Relaxed structures from a DFT study of the etch step (*C)2(*CH)CH + Br(g) → (*C)2(*CH)C• + HBr(g) (Br• taking H) on diamond(100)-(2×1), with one H on each dimer atom

They can include metastable forms and reference structures, such as a clean host or a free molecule. Learned potentials proposed many of the starting structures, and made any amorphous part.

A slab (C128H32), relaxed in r2SCAN+rVV10 with the first 64 atoms held:
160
Lattice="10.0616 0 0 0 10.0616 0 0 0 22.5" pbc="T T F"
H 0 0.053 6
H 2.515 0.054 6
H 5.031 0.055 6
H 7.546 0.054 6
H 0 2.539 6.028
H 2.516 2.54 6.028
H 5.031 2.541 6.029
H 7.546 2.54 6.028
H 0 5.085 6
H 2.516 5.085 6
H 5.031 5.085 6.001
H 7.546 5.085 6
H 0 7.57 6.028
H 2.517 7.57 6.029
H 5.031 7.57 6.028
H 7.544 7.57 6.029
C 0 0.473 7.012
C 2.515 0.473 7.012
C 5.031 0.474 7.012
C 7.546 0.473 7.012
C 0 2.096 7.029
C 2.515 2.097 7.029
C 5.031 2.097 7.03
C 7.546 2.097 7.029
C 0 5.504 7.012
C 2.515 5.504 7.012
C 5.031 5.504 7.012
C 7.546 5.504 7.012
C 0 7.127 7.03
C 2.516 7.127 7.03
C 5.031 7.127 7.029
C 7.546 7.127 7.03
C 1.258 0.11 7.818
C 3.773 0.11 7.818
C 6.288 0.11 7.818
C 8.804 0.11 7.818
C 1.258 2.446 7.843
C 3.773 2.446 7.844
C 6.289 2.446 7.844
C 8.804 2.446 7.843
C 1.258 5.141 7.818
C 3.773 5.141 7.819
C 6.288 5.141 7.819
C 8.804 5.141 7.818
C 1.258 7.477 7.843
C 3.774 7.477 7.843
C 6.288 7.477 7.843
C 8.804 7.477 7.843
C 1.258 3.808 8.638
C 3.773 3.808 8.638
C 6.289 3.808 8.638
C 8.804 3.808 8.638
C 1.258 8.839 8.638
C 3.773 8.839 8.638
C 6.288 8.839 8.638
C 8.804 8.839 8.638
C 1.258 1.258 8.823
C 3.773 1.258 8.823
C 6.288 1.258 8.823
C 8.804 1.258 8.823
C 1.258 6.289 8.823
C 3.773 6.289 8.824
C 6.288 6.289 8.824
C 8.804 6.289 8.823
C 0 3.809 9.563
C 2.515 3.809 9.563
C 5.031 3.809 9.563
C 7.546 3.809 9.563
C 0 8.839 9.563
C 2.516 8.839 9.563
C 5.031 8.839 9.563
C 7.546 8.839 9.563
C 0 1.261 9.675
C 2.516 1.261 9.675
C 5.031 1.261 9.675
C 7.546 1.261 9.675
C 0 6.292 9.675
C 2.515 6.292 9.675
C 5.031 6.291 9.675
C 7.546 6.292 9.675
C 0 2.556 10.457
C 2.515 2.556 10.457
C 5.031 2.556 10.457
C 7.546 2.556 10.457
C 0 7.587 10.457
C 2.516 7.587 10.457
C 5.031 7.587 10.457
C 7.546 7.587 10.457
C 0 0.009 10.568
C 2.516 0.008 10.568
C 5.031 0.008 10.568
C 7.546 0.008 10.569
C 0 5.039 10.569
C 2.515 5.039 10.569
C 5.031 5.039 10.569
C 7.546 5.039 10.569
C 1.258 2.558 11.308
C 3.773 2.558 11.308
C 6.289 2.558 11.308
C 8.804 2.558 11.308
C 1.258 7.589 11.308
C 3.773 7.589 11.308
C 6.289 7.589 11.308
C 8.804 7.589 11.308
C 1.258 0.009 11.494
C 3.773 0.009 11.494
C 6.289 0.009 11.494
C 8.804 0.009 11.494
C 1.258 5.04 11.494
C 3.773 5.04 11.494
C 6.289 5.04 11.494
C 8.804 5.04 11.494
C 1.258 1.371 12.289
C 3.773 1.371 12.289
C 6.289 1.371 12.289
C 8.804 1.371 12.289
C 1.258 3.707 12.313
C 3.773 3.707 12.313
C 6.289 3.707 12.313
C 8.804 3.707 12.313
C 1.258 6.402 12.289
C 3.773 6.402 12.289
C 6.289 6.402 12.289
C 8.804 6.402 12.289
C 1.258 8.738 12.313
C 3.773 8.738 12.313
C 6.289 8.738 12.313
C 8.804 8.738 12.313
C 0 1.722 13.102
C 2.515 1.721 13.102
C 5.031 1.722 13.102
C 7.546 1.722 13.102
C 0 3.344 13.12
C 2.515 3.344 13.12
C 5.031 3.344 13.12
C 7.546 3.344 13.12
C 0 6.752 13.102
C 2.515 6.752 13.102
C 5.031 6.752 13.103
C 7.546 6.752 13.102
C 0 8.375 13.119
C 2.515 8.375 13.119
C 5.031 8.375 13.12
C 7.546 8.375 13.119
H -0.001 1.281 14.105
H 2.515 1.28 14.105
H 5.031 1.28 14.104
H 7.546 1.281 14.104
H -0.001 3.763 14.131
H 2.515 3.764 14.131
H 5.031 3.763 14.131
H 7.546 3.763 14.131
H 0 6.311 14.105
H 2.515 6.312 14.105
H 5.031 6.312 14.105
H 7.547 6.312 14.105
H -0.001 8.795 14.13
H 2.516 8.795 14.131
H 5.03 8.794 14.131
H 7.546 8.795 14.131

A slab (BrC128H32, net moment 1 μB), relaxed in r2SCAN+rVV10 with the first 64 atoms held:
161
Lattice="10.0616 0 0 0 10.0616 0 0 0 22.5" pbc="T T F"
H 0 0.053 6
H 2.515 0.054 6
H 5.031 0.055 6
H 7.546 0.054 6
H 0 2.539 6.028
H 2.516 2.54 6.028
H 5.031 2.541 6.029
H 7.546 2.54 6.028
H 0 5.085 6
H 2.516 5.085 6
H 5.031 5.085 6.001
H 7.546 5.085 6
H 0 7.57 6.028
H 2.517 7.57 6.029
H 5.031 7.57 6.028
H 7.544 7.57 6.029
C 0 0.473 7.012
C 2.515 0.473 7.012
C 5.031 0.474 7.012
C 7.546 0.473 7.012
C 0 2.096 7.029
C 2.515 2.097 7.029
C 5.031 2.097 7.03
C 7.546 2.097 7.029
C 0 5.504 7.012
C 2.515 5.504 7.012
C 5.031 5.504 7.012
C 7.546 5.504 7.012
C 0 7.127 7.03
C 2.516 7.127 7.03
C 5.031 7.127 7.029
C 7.546 7.127 7.03
C 1.258 0.11 7.818
C 3.773 0.11 7.818
C 6.288 0.11 7.818
C 8.804 0.11 7.818
C 1.258 2.446 7.843
C 3.773 2.446 7.844
C 6.289 2.446 7.844
C 8.804 2.446 7.843
C 1.258 5.141 7.818
C 3.773 5.141 7.819
C 6.288 5.141 7.819
C 8.804 5.141 7.818
C 1.258 7.477 7.843
C 3.774 7.477 7.843
C 6.288 7.477 7.843
C 8.804 7.477 7.843
C 1.258 3.808 8.638
C 3.773 3.808 8.638
C 6.289 3.808 8.638
C 8.804 3.808 8.638
C 1.258 8.839 8.638
C 3.773 8.839 8.638
C 6.288 8.839 8.638
C 8.804 8.839 8.638
C 1.258 1.258 8.823
C 3.773 1.258 8.823
C 6.288 1.258 8.823
C 8.804 1.258 8.823
C 1.258 6.289 8.823
C 3.773 6.289 8.824
C 6.288 6.289 8.824
C 8.804 6.289 8.823
C 0 3.808 9.563
C 2.515 3.808 9.563
C 5.03 3.808 9.563
C 7.547 3.807 9.563
C -0.001 8.839 9.563
C 2.516 8.839 9.563
C 5.031 8.839 9.563
C 7.546 8.839 9.562
C 0 1.261 9.674
C 2.515 1.26 9.675
C 5.031 1.261 9.674
C 7.546 1.261 9.674
C -0.001 6.289 9.674
C 2.516 6.29 9.674
C 5.031 6.287 9.674
C 7.546 6.287 9.674
C 0 2.556 10.456
C 2.515 2.555 10.456
C 5.031 2.555 10.456
C 7.546 2.555 10.455
C 0.001 7.588 10.455
C 2.515 7.587 10.455
C 5.03 7.588 10.455
C 7.547 7.589 10.454
C 0.001 0.009 10.568
C 2.515 0.009 10.568
C 5.03 0.009 10.568
C 7.547 0.01 10.568
C 0 5.038 10.568
C 2.515 5.038 10.568
C 5.031 5.037 10.568
C 7.546 5.037 10.568
C 1.258 2.557 11.307
C 3.773 2.557 11.307
C 6.288 2.557 11.306
C 8.804 2.557 11.306
C 1.258 7.587 11.306
C 3.773 7.586 11.305
C 6.288 7.581 11.301
C 8.803 7.583 11.303
C 1.258 0.009 11.493
C 3.773 0.009 11.493
C 6.288 0.009 11.492
C 8.803 0.009 11.493
C 1.258 5.039 11.494
C 3.773 5.038 11.494
C 6.288 5.037 11.494
C 8.804 5.038 11.494
C 1.258 1.371 12.288
C 3.774 1.371 12.288
C 6.289 1.372 12.287
C 8.804 1.372 12.287
C 1.258 3.705 12.312
C 3.774 3.705 12.312
C 6.289 3.704 12.312
C 8.803 3.705 12.312
C 1.257 6.402 12.287
C 3.774 6.401 12.287
C 6.288 6.4 12.286
C 8.803 6.401 12.287
C 1.258 8.737 12.311
C 3.774 8.738 12.31
C 6.288 8.741 12.306
C 8.803 8.741 12.31
C -0.001 1.72 13.102
C 2.516 1.72 13.102
C 5.032 1.718 13.104
C 7.546 1.718 13.103
C 0 3.342 13.119
C 2.516 3.342 13.119
C 5.031 3.341 13.12
C 7.546 3.341 13.119
C 2.516 6.753 13.101
C 5.032 6.755 13.1
C 7.545 6.755 13.099
C 10.061 6.753 13.101
C -0.001 8.375 13.116
C 2.516 8.375 13.117
C 5.033 8.376 13.11
C 7.544 8.375 13.102
H 2.518 1.28 14.103
H 5.042 1.274 14.103
H 7.54 1.273 14.101
H 10.057 1.28 14.103
H 2.516 3.76 14.129
H 5.033 3.758 14.13
H 7.545 3.758 14.129
H 10.06 3.76 14.129
H 2.517 6.315 14.103
H 5.035 6.324 14.105
H 7.543 6.331 14.107
H 10.059 6.316 14.103
H 2.519 8.794 14.126
H 5.055 8.801 14.12
H 7.527 8.807 14.119
H 10.054 8.795 14.125
Br 6.639 9.548 16.205

A slab (BrC128H32, net moment 1 μB), relaxed in r2SCAN+rVV10 with the first 64 atoms held:
161
Lattice="10.0616 0 0 0 10.0616 0 0 0 22.5" pbc="T T F"
H 0 0.053 6
H 2.515 0.054 6
H 5.031 0.055 6
H 7.546 0.054 6
H 0 2.539 6.028
H 2.516 2.54 6.028
H 5.031 2.541 6.029
H 7.546 2.54 6.028
H 0 5.085 6
H 2.516 5.085 6
H 5.031 5.085 6.001
H 7.546 5.085 6
H 0 7.57 6.028
H 2.517 7.57 6.029
H 5.031 7.57 6.028
H 7.544 7.57 6.029
C 0 0.473 7.012
C 2.515 0.473 7.012
C 5.031 0.474 7.012
C 7.546 0.473 7.012
C 0 2.096 7.029
C 2.515 2.097 7.029
C 5.031 2.097 7.03
C 7.546 2.097 7.029
C 0 5.504 7.012
C 2.515 5.504 7.012
C 5.031 5.504 7.012
C 7.546 5.504 7.012
C 0 7.127 7.03
C 2.516 7.127 7.03
C 5.031 7.127 7.029
C 7.546 7.127 7.03
C 1.258 0.11 7.818
C 3.773 0.11 7.818
C 6.288 0.11 7.818
C 8.804 0.11 7.818
C 1.258 2.446 7.843
C 3.773 2.446 7.844
C 6.289 2.446 7.844
C 8.804 2.446 7.843
C 1.258 5.141 7.818
C 3.773 5.141 7.819
C 6.288 5.141 7.819
C 8.804 5.141 7.818
C 1.258 7.477 7.843
C 3.774 7.477 7.843
C 6.288 7.477 7.843
C 8.804 7.477 7.843
C 1.258 3.808 8.638
C 3.773 3.808 8.638
C 6.289 3.808 8.638
C 8.804 3.808 8.638
C 1.258 8.839 8.638
C 3.773 8.839 8.638
C 6.288 8.839 8.638
C 8.804 8.839 8.638
C 1.258 1.258 8.823
C 3.773 1.258 8.823
C 6.288 1.258 8.823
C 8.804 1.258 8.823
C 1.258 6.289 8.823
C 3.773 6.289 8.824
C 6.288 6.289 8.824
C 8.804 6.289 8.823
C 0 3.808 9.563
C 2.515 3.808 9.563
C 5.03 3.808 9.563
C 7.546 3.807 9.563
C 0 8.839 9.563
C 2.516 8.839 9.563
C 5.031 8.839 9.563
C 7.546 8.839 9.562
C 0 1.261 9.674
C 2.516 1.26 9.675
C 5.031 1.261 9.675
C 7.546 1.261 9.674
C 0 6.288 9.674
C 2.515 6.29 9.675
C 5.032 6.288 9.675
C 7.546 6.287 9.674
C 0 2.555 10.456
C 2.515 2.555 10.456
C 5.03 2.556 10.456
C 7.546 2.555 10.455
C 0.001 7.588 10.455
C 2.516 7.587 10.455
C 5.03 7.588 10.455
C 7.546 7.588 10.454
C 0.001 0.009 10.568
C 2.516 0.009 10.568
C 5.03 0.009 10.568
C 7.546 0.01 10.568
C 0 5.037 10.568
C 2.515 5.038 10.569
C 5.031 5.038 10.569
C 7.546 5.037 10.568
C 1.257 2.557 11.307
C 3.773 2.557 11.307
C 6.288 2.557 11.306
C 8.804 2.557 11.306
C 1.258 7.586 11.305
C 3.773 7.587 11.306
C 6.29 7.583 11.303
C 8.804 7.581 11.301
C 1.258 0.009 11.494
C 3.773 0.009 11.494
C 6.289 0.009 11.493
C 8.804 0.009 11.492
C 1.258 5.038 11.494
C 3.773 5.039 11.494
C 6.288 5.037 11.494
C 8.804 5.037 11.494
C 1.257 1.371 12.289
C 3.773 1.371 12.289
C 6.289 1.372 12.287
C 8.804 1.372 12.287
C 1.257 3.705 12.312
C 3.773 3.705 12.312
C 6.289 3.705 12.312
C 8.804 3.704 12.312
C 1.257 6.401 12.287
C 3.774 6.402 12.288
C 6.29 6.4 12.287
C 8.804 6.399 12.286
C 1.256 8.738 12.31
C 3.773 8.737 12.311
C 6.289 8.742 12.309
C 8.804 8.741 12.306
C 2.515 1.72 13.102
C 5.032 1.719 13.102
C 7.546 1.719 13.102
C 10.06 1.718 13.104
C -0.001 3.341 13.12
C 2.515 3.343 13.119
C 5.031 3.342 13.119
C 7.546 3.341 13.119
C -0.001 6.754 13.1
C 2.515 6.753 13.101
C 5.032 6.753 13.101
C 7.547 6.755 13.099
C 2.515 8.375 13.117
C 5.032 8.375 13.116
C 7.548 8.374 13.098
C 10.06 8.375 13.113
H 2.514 1.281 14.104
H 5.037 1.279 14.103
H 7.551 1.274 14.1
H 10.051 1.275 14.103
H 2.515 3.761 14.13
H 5.032 3.76 14.13
H 7.547 3.758 14.13
H 10.06 3.759 14.13
H 2.514 6.314 14.103
H 5.034 6.317 14.103
H 7.549 6.332 14.107
H 10.058 6.32 14.104
H 2.513 8.794 14.127
H 5.041 8.795 14.125
H 7.561 8.807 14.118
H 10.038 8.798 14.122
Br 8.234 9.499 16.214

A slab (BrC128H32, net moment 1 μB), relaxed in r2SCAN+rVV10 with the first 64 atoms held:
161
Lattice="10.0616 0 0 0 10.0616 0 0 0 22.5" pbc="T T F"
H 0 0.053 6
H 2.515 0.054 6
H 5.031 0.055 6
H 7.546 0.054 6
H 0 2.539 6.028
H 2.516 2.54 6.028
H 5.031 2.541 6.029
H 7.546 2.54 6.028
H 0 5.085 6
H 2.516 5.085 6
H 5.031 5.085 6.001
H 7.546 5.085 6
H 0 7.57 6.028
H 2.517 7.57 6.029
H 5.031 7.57 6.028
H 7.544 7.57 6.029
C 0 0.473 7.012
C 2.515 0.473 7.012
C 5.031 0.474 7.012
C 7.546 0.473 7.012
C 0 2.096 7.029
C 2.515 2.097 7.029
C 5.031 2.097 7.03
C 7.546 2.097 7.029
C 0 5.504 7.012
C 2.515 5.504 7.012
C 5.031 5.504 7.012
C 7.546 5.504 7.012
C 0 7.127 7.03
C 2.516 7.127 7.03
C 5.031 7.127 7.029
C 7.546 7.127 7.03
C 1.258 0.11 7.818
C 3.773 0.11 7.818
C 6.288 0.11 7.818
C 8.804 0.11 7.818
C 1.258 2.446 7.843
C 3.773 2.446 7.844
C 6.289 2.446 7.844
C 8.804 2.446 7.843
C 1.258 5.141 7.818
C 3.773 5.141 7.819
C 6.288 5.141 7.819
C 8.804 5.141 7.818
C 1.258 7.477 7.843
C 3.774 7.477 7.843
C 6.288 7.477 7.843
C 8.804 7.477 7.843
C 1.258 3.808 8.638
C 3.773 3.808 8.638
C 6.289 3.808 8.638
C 8.804 3.808 8.638
C 1.258 8.839 8.638
C 3.773 8.839 8.638
C 6.288 8.839 8.638
C 8.804 8.839 8.638
C 1.258 1.258 8.823
C 3.773 1.258 8.823
C 6.288 1.258 8.823
C 8.804 1.258 8.823
C 1.258 6.289 8.823
C 3.773 6.289 8.824
C 6.288 6.289 8.824
C 8.804 6.289 8.823
C 0 3.808 9.563
C 2.515 3.808 9.563
C 5.03 3.808 9.563
C 7.546 3.807 9.562
C 0 8.839 9.563
C 2.516 8.839 9.563
C 5.031 8.839 9.563
C 7.546 8.839 9.562
C 0 1.261 9.674
C 2.515 1.261 9.675
C 5.031 1.261 9.675
C 7.546 1.261 9.674
C -0.001 6.288 9.674
C 2.515 6.29 9.675
C 5.032 6.288 9.675
C 7.546 6.287 9.673
C 0 2.555 10.456
C 2.515 2.555 10.456
C 5.03 2.556 10.456
C 7.546 2.555 10.455
C 0.001 7.588 10.455
C 2.516 7.587 10.455
C 5.03 7.588 10.456
C 7.546 7.589 10.454
C 0.001 0.009 10.568
C 2.515 0.009 10.568
C 5.03 0.009 10.568
C 7.546 0.01 10.568
C 0 5.037 10.568
C 2.515 5.038 10.569
C 5.031 5.037 10.569
C 7.546 5.037 10.568
C 1.257 2.557 11.308
C 3.773 2.557 11.307
C 6.288 2.557 11.306
C 8.804 2.557 11.306
C 1.258 7.587 11.305
C 3.773 7.587 11.306
C 6.29 7.582 11.303
C 8.804 7.581 11.301
C 1.257 0.009 11.494
C 3.773 0.009 11.494
C 6.289 0.009 11.493
C 8.804 0.009 11.492
C 1.258 5.038 11.494
C 3.773 5.038 11.494
C 6.288 5.037 11.494
C 8.804 5.037 11.494
C 1.257 1.371 12.289
C 3.773 1.371 12.289
C 6.289 1.373 12.287
C 8.803 1.372 12.287
C 1.257 3.705 12.313
C 3.773 3.705 12.312
C 6.289 3.705 12.312
C 8.804 3.704 12.312
C 1.257 6.401 12.287
C 3.774 6.402 12.288
C 6.289 6.4 12.287
C 8.804 6.399 12.286
C 1.257 8.738 12.311
C 3.773 8.737 12.311
C 6.289 8.743 12.309
C 8.804 8.742 12.307
C 2.515 1.72 13.103
C 5.032 1.72 13.103
C 7.546 1.719 13.103
C 10.06 1.718 13.104
C -0.001 3.341 13.12
C 2.515 3.343 13.119
C 5.031 3.342 13.119
C 7.546 3.341 13.119
C -0.001 6.754 13.1
C 2.515 6.752 13.101
C 5.032 6.753 13.101
C 7.547 6.754 13.099
C 2.515 8.375 13.118
C 5.032 8.375 13.116
C 7.548 8.373 13.096
C 10.06 8.375 13.113
H 2.514 1.281 14.104
H 5.037 1.279 14.104
H 7.55 1.274 14.101
H 10.051 1.275 14.104
H 2.515 3.761 14.13
H 5.032 3.76 14.13
H 7.547 3.76 14.129
H 10.059 3.759 14.13
H 2.514 6.314 14.103
H 5.034 6.317 14.103
H 7.549 6.333 14.108
H 10.058 6.32 14.104
H 2.513 8.793 14.127
H 5.042 8.795 14.125
H 7.56 8.808 14.119
H 10.039 8.798 14.123
Br 8.108 9.501 16.193

A slab (C128H31, net moment 1 μB), relaxed in r2SCAN+rVV10 with the first 64 atoms held:
159
Lattice="10.0616 0 0 0 10.0616 0 0 0 22.5" pbc="T T F"
H 0 0.053 6
H 2.515 0.054 6
H 5.031 0.055 6
H 7.546 0.054 6
H 0 2.539 6.028
H 2.516 2.54 6.028
H 5.031 2.541 6.029
H 7.546 2.54 6.028
H 0 5.085 6
H 2.516 5.085 6
H 5.031 5.085 6.001
H 7.546 5.085 6
H 0 7.57 6.028
H 2.517 7.57 6.029
H 5.031 7.57 6.028
H 7.544 7.57 6.029
C 0 0.473 7.012
C 2.515 0.473 7.012
C 5.031 0.474 7.012
C 7.546 0.473 7.012
C 0 2.096 7.029
C 2.515 2.097 7.029
C 5.031 2.097 7.03
C 7.546 2.097 7.029
C 0 5.504 7.012
C 2.515 5.504 7.012
C 5.031 5.504 7.012
C 7.546 5.504 7.012
C 0 7.127 7.03
C 2.516 7.127 7.03
C 5.031 7.127 7.029
C 7.546 7.127 7.03
C 1.258 0.11 7.818
C 3.773 0.11 7.818
C 6.288 0.11 7.818
C 8.804 0.11 7.818
C 1.258 2.446 7.843
C 3.773 2.446 7.844
C 6.289 2.446 7.844
C 8.804 2.446 7.843
C 1.258 5.141 7.818
C 3.773 5.141 7.819
C 6.288 5.141 7.819
C 8.804 5.141 7.818
C 1.258 7.477 7.843
C 3.774 7.477 7.843
C 6.288 7.477 7.843
C 8.804 7.477 7.843
C 1.258 3.808 8.638
C 3.773 3.808 8.638
C 6.289 3.808 8.638
C 8.804 3.808 8.638
C 1.258 8.839 8.638
C 3.773 8.839 8.638
C 6.288 8.839 8.638
C 8.804 8.839 8.638
C 1.258 1.258 8.823
C 3.773 1.258 8.823
C 6.288 1.258 8.823
C 8.804 1.258 8.823
C 1.258 6.289 8.823
C 3.773 6.289 8.824
C 6.288 6.289 8.824
C 8.804 6.289 8.823
C 0 3.809 9.563
C 2.515 3.808 9.563
C 5.031 3.809 9.563
C 7.546 3.809 9.563
C 0 8.84 9.563
C 2.516 8.839 9.563
C 5.031 8.84 9.563
C 7.546 8.84 9.563
C 0 1.261 9.675
C 2.516 1.261 9.675
C 5.031 1.261 9.675
C 7.546 1.261 9.675
C 0 6.291 9.675
C 2.515 6.292 9.675
C 5.031 6.291 9.675
C 7.546 6.291 9.675
C 0 2.556 10.457
C 2.515 2.556 10.457
C 5.031 2.556 10.457
C 7.546 2.556 10.457
C 0.002 7.587 10.456
C 2.516 7.587 10.457
C 5.029 7.587 10.456
C 7.546 7.587 10.456
C 0 0.009 10.569
C 2.515 0.008 10.569
C 5.031 0.009 10.569
C 7.546 0.009 10.569
C 0 5.039 10.569
C 2.515 5.039 10.569
C 5.031 5.038 10.569
C 7.546 5.039 10.57
C 1.258 2.558 11.308
C 3.773 2.558 11.308
C 6.289 2.559 11.308
C 8.804 2.559 11.308
C 1.258 7.589 11.308
C 3.773 7.589 11.308
C 6.286 7.585 11.306
C 8.807 7.585 11.305
C 1.258 0.009 11.494
C 3.773 0.009 11.494
C 6.288 0.012 11.494
C 8.805 0.011 11.494
C 1.258 5.039 11.494
C 3.773 5.039 11.494
C 6.288 5.039 11.495
C 8.804 5.039 11.495
C 1.258 1.371 12.289
C 3.773 1.371 12.289
C 6.289 1.372 12.288
C 8.804 1.372 12.288
C 1.258 3.707 12.313
C 3.773 3.707 12.314
C 6.289 3.706 12.314
C 8.804 3.706 12.314
C 1.258 6.402 12.289
C 3.773 6.402 12.289
C 6.286 6.4 12.29
C 8.807 6.4 12.29
C 1.257 8.738 12.313
C 3.773 8.738 12.314
C 6.289 8.748 12.32
C 8.804 8.748 12.32
C 7.546 8.35 13.045
C 0 1.721 13.103
C 2.515 1.721 13.103
C 5.031 1.721 13.103
C 7.546 1.719 13.103
C 0 3.344 13.12
C 2.516 3.344 13.12
C 5.031 3.344 13.12
C 7.546 3.343 13.121
C 0.001 6.752 13.104
C 2.515 6.752 13.103
C 5.03 6.752 13.103
C 7.546 6.76 13.103
C 0.002 8.374 13.124
C 2.515 8.375 13.12
C 5.029 8.374 13.125
H 2.515 1.28 14.105
H 5.033 1.279 14.104
H 7.547 1.27 14.101
H 10.059 1.28 14.104
H 0 3.762 14.131
H 2.516 3.763 14.131
H 5.031 3.762 14.131
H 7.546 3.762 14.132
H 0.001 6.311 14.105
H 2.515 6.312 14.105
H 5.031 6.311 14.105
H 7.546 6.334 14.112
H 0.002 8.791 14.135
H 2.516 8.794 14.131
H 5.027 8.789 14.136
